crystal, space group, theory, result
Cl6 Fr1 Mo1, C2/c, r2SCAN+U+rVV10, magnitude of m_s(Mo) with SOC 0.77 μB; spin contribution to the total magnetic moment with SOC 1.00 μB per formula unit
Pd2 Pt7, P-31m, r2SCAN, magnitude of m_s(Pd) with SOC 0.00 μB; magnitude of m_s(Pt) with SOC 0.00 μB; spin contribution to the total magnetic moment with SOC 0.00 μB per formula unit
NaPuW2O8, I-4, r2SCAN+U, magnitude of m_s(Pu) with SOC 4.31 μB; spin contribution to the total magnetic moment with SOC 4.84 μB per formula unit
Cu1 Na1 Se4 U1, P21/m, r2SCAN, magnitude of m_s(U) with SOC 1.57 μB
RbNaCoI4, P21/m, r2SCAN+U+rVV10, magnitude of m_s(Co) with SOC 2.57 μB
Ba5 Ga1 O11 Pt2, Pnma, r2SCAN, magnitude of m_s(Pt) with SOC 0.07 μB; spin contribution to the total magnetic moment with SOC 0.39 μB per formula unit
NaPuMoO4(SO4), I-4, r2SCAN, magnitude of m_s(Pu) with SOC 4.25 μB; spin contribution to the total magnetic moment with SOC 4.84 μB per formula unit
In1 K2 O6 Pu1, Fm-3m, r2SCAN, magnitude of m_s(Pu) with SOC 1.08 μB
Cl6 Cs1 Na2 Pu1, R3, r2SCAN+rVV10, magnitude of m_s(Pu) with SOC 4.55 μB; spin contribution to the total magnetic moment with SOC 4.85 μB per formula unit
As4 Ce1 Pa1 Sr2, P2/m, r2SCAN+rVV10, magnitude of m_s(Ce) with SOC 0.88 μB; spin contribution to the total magnetic moment with SOC 0.93 μB per formula unit
Nb1 O4 W1, Cmmm, r2SCAN+U, magnitude of m_s(W) with SOC 1.39 μB
N1 Sc2 Sn1 Ti1, P4/mmm, r2SCAN, magnitude of m_s(Ti) with SOC 0.62 μB
Rb2CuVI6, C2, r2SCAN+U+rVV10, magnitude of m_s(V) with SOC 2.09 μB; spin contribution to the total magnetic moment with SOC 2.02 μB per formula unit
Li3 Pu3 S8 V1, R-3m, r2SCAN, magnitude of m_s(Pu) with SOC 4.32 μB; magnitude of m_s(V) with SOC 1.80 μB; spin contribution to the total magnetic moment with SOC 15.56 μB per formula unit
SrBi3Fe3TiO12, R3, r2SCAN+U, magnitude of m_s(Fe) with SOC 3.91 μB
Ce1 Na3 Se8 U3, R-3m, r2SCAN+rVV10, magnitude of m_s(Ce) with SOC 0.91 μB; magnitude of m_s(U) with SOC 2.33 μB; spin contribution to the total magnetic moment with SOC 8.64 μB per formula unit